DFT results

Q: What does rev-vdW-DF2 give for Si5C7 in Amm2 (at 0.5 GPa)?
A: The cell volume per atom is 13.0 Å³/atom.

Task: estimate the PBE result for B4Lu3Ni11 in P6/mmm, No. 191.
Answer: maximum local spin moment 0.000 Bohr magnetons

Q: What does PBEsol give for an ultrathin sheet of BiSbTe3 (-3% in-plane biaxial strain)?
A: The theoretical minimum direct band gap is 1.125 eV.

Q: What does HSE03 give for HfS3Se5Sn3 in P3m1, No. 156?
A: The theoretical minimum direct band gap is 1.400 eV.

Task: estimate the GFN1-xTB (tight binding) result for C4ScTi3 in Cmmm, No. 65 (under biaxial strain of -1.5% in the (010) plane).
Answer: total energy per atom referenced to zero strain 6.244 meV per atom and average in-plane stress (tensile positive) -7.021 GPa

Task: estimate the SevenNet-l3i5 (machine-learned potential) result for Al3EuGa in I-4m2, No. 119 (under biaxial strain of -1% in the (001) plane).
Answer: total energy per atom referenced to zero strain 0.924 meV per atom and average in-plane stress (tensile positive) -0.699 GPa

Q: What does PW91 give for CaGeLi2O4 in I-42m, No. 121 (remark: doubtful)?
A: The reciprocal of the direction-averaged inverse hole effective mass is 3.053 m₀.

Q: What does PBE+D3(BJ) give for MoS2Se2Ti in P3m1, No. 156 (uniaxially strained by +1.5% along [11-20], zero transverse strain)?
A: The average nearest-neighbor distance ⟨dNN⟩ is 2.465 Å, the shortest bond length from S to its first coordination sphere is 2.399 Å and the distance from sulfur to the furthest atom in its first coordination sphere is 2.434 Å.

Task: estimate the RPBE result for BaNi2As2 in C2/m.
Answer: electronic DOS in a window of about ±0.2 eV centered on the Fermi energy 0.804 states/eV per atom

Q: What does SevenNet-0 (machine-learned potential) give for MoN2Ti in R-3m, No. 166?
A: The E_form is -1.07 eV atom⁻¹.

Task: estimate the PBEsol result for wurtzite SZn (initial structure: wurtzite).
Answer: mass per unit volume 4.212 g/cm3, average nearest-neighbor distance ⟨dNN⟩ 2.318 Å, unit-cell parameter a 3.781 Å, unit cell dimension c 6.207 Å and shortest distance between zinc and a neighbouring atom 2.318 Å
Experimentally, it has a density of 4.09 g/cm³ (wurtzite 2H, X-ray density) and a = 3.82, c = 6.25 Å (wurtzite).

Task: estimate the r²SCAN+D3(BJ)-ATM result for Nb3WO8 in C2/m.
Answer: theoretical band-gap energy 0.00 eV